DFT results

Q: What does DFT-r2SCAN give for Ag$_4$CoNi in P4/mmm, tetragonal?
A: The minimum optical phonon frequency ω$_{min}$ at the Γ point (imaginary modes negative) is 59.87 cm^-1.

Task: estimate the DFT-r2SCAN result for Co$_4$Ga$_3$Ge in P4/mmm, tetragonal (uniaxial strain ∥ [110]: +0.5%).
Answer: mean transverse normal strain -0.157 %

Q: What does MACE-MPA-0 (machine-learned potential) give for Cs$_2$LiSb in F$\bar{4}$3m, cubic?
A: The volume per atom is 39 Å³/atom.

Q: What does HSE06+D3(BJ) give for CdI2-type HfS$_2$?
A: The calculated bandgap energy is 1.8 eV.
In experiments on HfS2 (P-3m1), the band gap is 1.96 eV (n-type).

Task: estimate the DFT (LDA) result for GeS$_2$Se$_2$Ti in P3m1, trigonal.
Answer: formation enthalpy -0.8 eV/atom

Task: estimate the DFT-HSE06 result for CuMgYZn in F$\bar{4}$3m, cubic.
Answer: DOS within ~0.2 eV of E$_F$ 0.474 states/eV per atom, mean carrier speed at the Fermi energy 6.037 10⁵ m/s, shear modulus (VRH average) 33.16 GPa, Hill-averaged Young's modulus 84.89 GPa, elastic modulus C$_{11}$ 98.67 GPa and elastic modulus C$_{12}$ 47.03 GPa

Task: estimate the evGW0@r2SCAN result for AsB$_4$NP$_2$ in Cm, monoclinic.
Answer: calculated minimum vertical band gap 1.903 eV

Q: What does DFT-r2SCAN give for Ag$_2$CuGd$_3$O$_6$ in C2/m, monoclinic?
A: The effective mass of electrons is 0.60 m0.